Calculations on the reaction C2H5S2* → C2H4 + HS* + S* at a full inhibitor layer of 1,2-ethanedithiol (bound by ethanedithiol → C2H5S2* + ½ H2; 3.4 per nm²) on TiN(100) (clean surface) (A = 1.78 nm² per cell) with transition-state theory on optB88-vdW//r²SCAN+rVV10 (remark: r2SCAN+rVV10 missed its lab check on layers' densities and losses; a structure isn't fully relaxed; other bonds change too; the products may lie far above their lowest places; the reference surface relaxed to a lower form; with estimated vibrations) yield a log10 of the reverse rate constant in s⁻¹ (250 °C) of 1.7.